Q: What does r2SCAN give for titanium orthosilicate [I$\bar{4}$m2, #119]?
A: The crystal density is 3.854 g/cm3, the average distance from each atom to its closest neighbor is 1.795 angstrom, the a-axis lattice constant is 3.602 angstrom, the c lattice constant is 9.296 angstrom and the average distance from the Si site to its 6 nearest neighbors is 1.798 angstrom.

Task: estimate the PBEsol result for PbCo$_{2}$V [Fm$\bar{3}$m, #225].
Answer: crystal density 11.37 g/cm3, average distance from each atom to its closest neighbor 2.613 angstrom, a-axis lattice constant 6.035 angstrom and average distance from the Pb site to its 8 nearest neighbors 2.613 angstrom

Task: estimate the r2SCAN result for CaO$_{4}$ [C2/c, #15].
Answer: crystal density 3.151 g/cm3, average distance from each atom to its closest neighbor 1.556 angstrom, a-axis lattice constant 4.758 angstrom, lattice constant b 7.625 angstrom, c lattice constant 6.061 angstrom and cell angle beta (conventional cell) 93.88 degrees

Q: What does PBEsol give for VTiO$_{4}$ [Pmc2$_{1}$, #26]?
A: The crystal density is 4.149 g/cm3, the average distance from each atom to its closest neighbor is 1.850 angstrom, the a-axis lattice constant is 2.892 angstrom, the lattice constant b is 4.862 angstrom, the c lattice constant is 9.270 angstrom and the average distance from the Ti site to its 6 nearest neighbors is 1.956 angstrom.

Q: What does PBEsol give for Mo$_{3}$CrV$_{8}$ [C2/m, #12]?
A: The crystal density is 7.738 g/cm3, the average distance from each atom to its closest neighbor is 2.529 angstrom, the a-axis lattice constant is 8.640 angstrom, the lattice constant b is 5.989 angstrom, the c lattice constant is 6.559 angstrom and the cell angle beta (conventional cell) is 109.1 degrees.

Task: estimate the PBEsol result for Ni$_{2}$PtRu$_{6}$ [P$\bar{3}$m1, #164].
Answer: crystal density 12.99 g/cm3, average distance from each atom to its closest neighbor 2.590 angstrom, a-axis lattice constant 2.655 angstrom, c lattice constant 19.24 angstrom and average distance from the Ru site to its 12 nearest neighbors 2.637 angstrom

Q: What does PBEsol give for V3RhGaTe8 [R3m]?
A: The crystal density is 7.241 g/cm3, the average distance from each atom to its closest neighbor is 2.583 angstrom, the a-axis lattice constant is 7.576 angstrom, the c lattice constant is 18.63 angstrom and the average distance from the Rh site to its 6 nearest neighbors is 2.714 angstrom.

Task: estimate the r2SCAN result for V$_{2}$Sc$_{2}$AsP$_{3}$O$_{16}$ [Cm, #8] (spins alternating (001) planes).
Answer: crystal density 3.716 g/cm3 and average distance from each atom to its closest neighbor 1.640 angstrom

Task: estimate the r2SCAN result for bismuth diselenide [Ibam, #72].
Answer: crystal density 7.189 g/cm3, average distance from each atom to its closest neighbor 2.976 angstrom, a-axis lattice constant 5.910 angstrom, lattice constant b 7.572 angstrom, c lattice constant 15.15 angstrom and mean first-shell distance at the Se site 2.967 angstrom

Q: What does r2SCAN give for GeSc$_{2}$Te$_{4}$ [I$\bar{4}$m2, #119]?
A: The crystal density is 5.472 g/cm3, the average distance from each atom to its closest neighbor is 2.906 angstrom, the a-axis lattice constant is 5.907 angstrom, the c lattice constant is 11.71 angstrom and the average distance from the Sc site to its 6 nearest neighbors is 2.935 angstrom.

Task: estimate the PBEsol result for ZnCaGe [P6$_{3}$/mmc, #194].
Answer: crystal density 4.705 g/cm3, average distance from each atom to its closest neighbor 2.693 angstrom, a-axis lattice constant 4.249 angstrom, c lattice constant 8.042 angstrom and average distance from the Ca site to its 12 nearest neighbors 3.172 angstrom

Q: What does r2SCAN give for Al$_{6}$Zn$_{4}$TiHf [I$\bar{4}$2m, #121]?
A: The crystal density is 5.365 g/cm3, the average distance from each atom to its closest neighbor is 2.594 angstrom, the a-axis lattice constant is 5.549 angstrom, the c lattice constant is 13.06 angstrom and the average distance from the Zn site to its 9 nearest neighbors is 2.732 angstrom.

Q: What does r2SCAN+rVV10 give for Ga$_{2}$SeTe$_{2}$ [R3m, #160]?
A: The crystal density is 6.154 g/cm3, the average distance from each atom to its closest neighbor is 2.695 angstrom, the a-axis lattice constant is 3.872 angstrom, the c lattice constant is 59.07 angstrom and the average distance from the Ga site to its 6 nearest neighbors is 2.768 angstrom.

Task: estimate the r2SCAN result for Sc$_{2}$Sr$_{4}$C [I4$_{1}$/amd, #141].
Answer: crystal density 2.923 g/cm3, average distance from each atom to its closest neighbor 2.860 angstrom, a-axis lattice constant 5.493 angstrom, c lattice constant 34.08 angstrom and average distance from the Sc site to its 12 nearest neighbors 3.929 angstrom

Task: estimate the r2SCAN+D3(BJ) result for MoS2 [R-3m].
Answer: crystal density 5.002 g/cm3, average distance from each atom to its closest neighbor 2.416 angstrom, a-axis lattice constant 3.186 angstrom, c lattice constant 18.13 angstrom and average distance from the Mo site to its 6 nearest neighbors 2.416 angstrom
In the lab, MoS2 (molybdenite, P63/mmc) shows a density of 5.06 g/cm³.

Q: What does r2SCAN give for Co$_{2}$MoTi$_{3}$Si$_{2}$Ge [Amm2, #38]?
A: The crystal density is 6.512 g/cm3 and the average distance from each atom to its closest neighbor is 2.433 angstrom.